Calculated properties

ordered Bi2Te1.5Se1.5 (space group Cm) by r2SCAN with spin–orbit coupling (remark: The undoped crystal's own electrons and holes change the coefficient by 10 μV/K or more up to 10¹⁸ per cm³ at 300 K, up to 10¹⁹ at 600 K and up to 10²⁰ at 900 K, and the second set's often at heavier doping and lower temperature too. Those values, of which some even have their sign reversed, hang on the gap, and on giving electrons and holes the same relaxation time. r2SCAN usually makes a gap too narrow. HSE06 gives these bands a gap of 0.21 eV) -> undoped Seebeck coefficient (300 K) -7 μV/K, undoped Seebeck coefficient (600 K) -9 μV/K, undoped Seebeck coefficient (900 K) -15 μV/K
Na2Li2IrO4 (space group C2/m) by r2SCAN shifted to the HSE06 gap -> refractive index at 589 nm 1.55
GaAuBa4 (space group P4/mmm) by r2SCAN+rVV10 -> highest NQR line (Ga) 5.52 MHz
α-quartz GeO2 (space group P3121), Al on Ge's site next to interstitial H by HSE06 hybrid DFT -> binding energy (positive if they attract) (Fermi level at the host's own trapped hole's level) -0.05 eV, binding energy (positive if they attract) (Fermi level at mid-gap) 1.28 eV
Nb2Fe3Sn (space group P63/mmc) by r2SCAN with spin–orbit coupling -> orbital moments (spins along c, Nb) 0.002 μB, orbital moments (spins along c, Fe) 0.054 μB, orbital moments (spins along a, Fe) 0.058 μB
IrRhTiGe (space group I-4m2) by r2SCAN meta-GGA -> field gradient Vzz (Ir) -0.12 ×10²¹ V/m², field gradient's asymmetry (Ir) 0.00, quadrupole coupling size (Ir) 2.29 MHz, highest NQR line (Ir) 1.15 MHz
CoNi12Sb3 (space group P4/mmm) by r2SCAN meta-GGA -> mean Bader basin volume (Co) 10.6 Å³, mean Bader basin volume (Ni) 11.2 Å³, mean Bader basin volume (Sb) 16.1 Å³
BeCd2O3 (space group Cmc21), Cl incorporated on the O sublattice, Wyckoff site 8b, x = 0.14, y = 0.19, z = 0.55, growth conditions minimizing the defect formation energy by r2SCAN with HSE06 band edges (remark: further charges may be stable) -> formation energy with Fermi level in mid gap -0.05 eV
Rb2Bi2Se3O9F2 (space group Cm), Sn incorporated on the Bi sublattice, 2a position (0.71, 0, 0.18), optimal growth conditions for forming this defect by r2SCAN with HSE06 band edges -> formation energy with Fermi level in mid gap 0.77 eV
Li (space group Im-3m) by AM05 -> longitudinal speed of sound 5.85 km/s, transverse speed of sound 2.79 km/s, Debye temperature 300 K [experimental value: longitudinal speed of sound 6.03 km/s (bcc, 293 K), transverse speed of sound 2820 m/s (β (bcc, A2)), Debye temperature 344 K (bcc)]
In4Pd3Ir (space group P4/mmm), 193Ir Mössbauer spectrum by r2SCAN meta-GGA -> quadrupole splitting (Ir) 0.24 mm/s, field gradient Vzz (Ir) 1.54 ×10²¹ V/m², field gradient's asymmetry (Ir) 0.00
film of CrB-type NiB (110) on tetragonal SrTiN2 (001) by r2SCAN+rVV10 -> interface dipole 3.16 eV
Bi3Ca8Sb3 (space group C2) by r2SCAN+rVV10 -> rms displacement along one axis at 0 K (Ca) 0.056 Å, rms displacement along one axis at 0 K (Bi) 0.038 Å, rms displacement along one axis at 0 K (Sb) 0.042 Å
WCr2F8 (space group P-1) by r2SCAN+U -> rms displacement along one axis at 0 K (Cr) 0.045 Å, rms displacement along one axis at 0 K (W) 0.032 Å, rms displacement along one axis at 0 K (F) 0.067 Å
CsAuSiSe3 (space group C2/m), 197Au Mössbauer spectrum by r2SCAN+rVV10 -> quadrupole splitting (Au) -5.56 mm/s, field gradient Vzz (Au) -52.3 ×10²¹ V/m², field gradient's asymmetry (Au) 0.06
Cmce Ga(111) on P6322 CaTa4O11(10-12) by r2SCAN+rVV10 -> interface dipole 0.44 eV
AuMn (space group P4/mmm) by r2SCAN meta-GGA -> field gradient Vzz (Au) -5.70 ×10²¹ V/m², field gradient's asymmetry (Au) 0.00
Co9VTa2 (space group P4/mmm) by r2SCAN with spin–orbit coupling -> magnetic anisotropy constant -0.44 MJ/m³, magnetic anisotropy energy -0.038 meV per magnetic atom
Er3Os4Ge13 (space group Pm-3n), 189Os Mössbauer spectrum by r2SCAN meta-GGA -> quadrupole coupling (Os) 2.02 mm/s, field gradient Vzz (Os) 2.83 ×10²¹ V/m², field gradient's asymmetry (Os) 0.00
anatase TiO2, Hf incorporated on the Ti sublattice, defect formation energy minimized over growth conditions by r2SCAN with HSE06 band edges (remark: further charges may be stable) -> formation energy with Fermi level at valence band top (charge 0) 0.42 eV
PrIrP (space group I41md), 193Ir Mössbauer spectrum by r2SCAN meta-GGA -> quadrupole splitting (Ir) 6.06 mm/s, field gradient Vzz (Ir) 39.1 ×10²¹ V/m², field gradient's asymmetry (Ir) 0.17
CrSbS4 (space group C2/m) by r2SCAN with spin–orbit coupling -> magnetic anisotropy constant 0.0074 MJ/m³, magnetic anisotropy energy 0.0059 meV per magnetic atom
W0.75Cr0.25Te2 (space group P63/mmc), configurationally random alloy by r2SCAN+rVV10 -> mixing energy 29.0 meV/atom, interaction parameter 0.464 eV per shared site, net spin moment 0.00 μB/atom, volume above Vegard's law 0.1 %
α-TiNI (space group Pmmn), O on N's site, in equilibrium with the phases into which the crystal would decompose by r2SCAN+rVV10 with HSE06 band edges (remark: further charges may be stable) -> formation energy with Fermi level at valence band top (charge 0) 0.09 eV